DFT results

## m-zirconia, Sn on the Zr site (SnZr), defect charge q = 0, n_def = 1 × 10^20 cm^-3, T = 300 K, RTA solution
HSE06 (partly with r2SCAN force constants) + T-matrix and Boltzmann transport results
remark: the same calculation in r2SCAN missed its lab check; the host's anharmonic force constants fit less well than usual
phonon mean free path at 50% cumulative thermal conductivity: 20 nm

## indium gallium zinc oxide (space group R3m, No. 160), Sb on the Zn site (SbZn), ordered model, q = +1, n_def = 1×10²⁰ cm⁻³, T = 300 K, BTE-RTA without phonon-carrier scattering
r2SCAN + T-matrix and Boltzmann transport results
remark: this method missed its lab check on dopants that give free carriers; the defect's scattering is probably a little low; the real, disordered material conducts heat much less well
phonon mean free path at 50% cumulative thermal conductivity: 34 nm